DFT results

crystal  space group  case  theory  result
CuIn5S4Se4  C2  temperature: 600, bands: hse06, carriers: electrons, doping: 19  strained cells' levels (r²SCAN, without spin-orbit coupling)  electron DP constant 2.7 eV
Cu2CdSnTe3S  Cm  -  r²SCAN+rVV10  aa component of the lattice thermal conductivity tensor at 300 K (BTE with r2SCAN force constants) 4.39 W/(m·K); lattice thermal conductivity along the b axis at 300 K (BTE, r2SCAN) 4.08 W/(m·K); lattice thermal conductivity along [001] at 300 K obtained by solving the BTE with r2SCAN force constants 3.64 W/(m·K); Λ50 at 300 K (phonon BTE, r2SCAN) 91.6 nm; Tr(κL)/3 of the isotopically pure material at 300 K (BTE, r2SCAN functional) 3.96 W/(m·K); r2SCAN+rVV10 four-phonon scattering fraction for heat-carrying modes at 300 K 16.9 %
AlLiTe2  I-42d  -  G0W0@r²SCAN (with r²SCAN's spin-orbit coupling added)  calculated lowest direct energy gap at the G0W0 level including spin–orbit interaction 3.53 eV; calculated G0W0+SOC direct–fundamental gap difference 0.00 eV
BLi3S3  Pnma  -  r2SCAN  compression modulus 28 GPa
O5TaW  P-1  -  r²SCAN+U, with HSE06's ε∞  static k value 35
LiTiO2  I41/amd  -  r²SCAN+DMFT at 600 K with no U on the anions  DMFT optical spectral weight below 0.5 eV relative to band theory 77 %; daylight transmittance of a 10 nm film of the metal from dynamical mean-field theory 89 %; solar absorptance αs of a planar surface (DMFT) 47.8 %; DMFT absorption coefficient at 5000 nm 38.4 per μm; DMFT-calculated reflectivity R at λ = 5000 nm 93 %; calculated paramagnetic-state gap in the dynamical mean-field theory calculation of optical properties 0.0 eV
SiW2  I4/mcm  -  Ziman's formula (on r²SCAN's electron-phonon coupling, with PBEsol's spin-orbit correction)  phonon-limited TCR at 300 K 0.366 % per K
(11-20) H2HfTe surface  R3m  -  r²SCAN+rVV10  γ_surf 0.8 J m⁻²
As3Y4  R-3m  -  r2SCAN  rms group velocity of electrons at the Fermi energy 3.58 10⁵ m/s; plasma frequency for light polarized along a 2.61 eV; b-axis plasma energy ħω_p 2.61 eV; plasma frequency ωp along c 1.06 eV
Cd2Te3Zn  Cc  temperature: 600, bands: hse06, carriers: holes, doping: 19  strained cells' stresses (r²SCAN+rVV10)  longitudinal elastic modulus (AMSET input) 68 GPa
(130) NTi3Zn surface  Cmcm  -  r²SCAN+rVV10  workfunction 4.0 eV
In2MoO6  P4_2/mnm  temperature: 300, mass of: In, mass: 69.7  Boltzmann equation in r²SCAN, with In's mass set to 69.7  wave-like tunneling fraction of the lattice thermal conductivity at 300 K from the Boltzmann transport equation in r2SCAN with the mass of one element altered 8.64 %; Γ_4ph/Γ_total of heat-carrying phonons at 300 K (r2SCAN, BTE, mass of one element changed) 7.6 %; Λ50 at 300 K (phonon BTE, r2SCAN, mass of one element changed) 23.4 nm; r2SCAN phonon thermal conductivity in the a direction at 300 K from Boltzmann transport theory with one element's mass artificially altered 8.63 W/(m·K); b-direction κph at 300 K from the Peierls–Boltzmann equation at the r²SCAN level, with one element assigned a different atomic mass 8.63 W/(m·K); κL along c at 300 K (r2SCAN BTE, mass of one atomic species changed) 7.91 W/(m·K)
HoPt3  Pm-3m  -  r2SCAN  shear modulus 81 GPa; modulus of elasticity 213 GPa
Al2O7Si2  C2/c  -  HSE06  calculated smallest direct band-gap energy Eg,dir 7.25 eV
BaNiO5Y2  Immm  -  r²SCAN+U  formation energy -3.1 eV per atom
AuCl4K5  C2/m  -  HSE06  calculated energy gap 4.0 eV